First-principles data

compound	space group	method	result
Ca2Pd2Au	C2/c	DFT-r2SCAN	shortest Pd–Pd bond length 2.68 Å; dNN(Pd–Au) 2.73 Å; dNN(Ca–Pd) 2.95 Å
K2PbPuS4	P2/m	r2SCAN+rVV10	dNN(Pu–S) 2.67 Å; dNN(Pb–S) 2.94 Å; dNN(K–S) 3.11 Å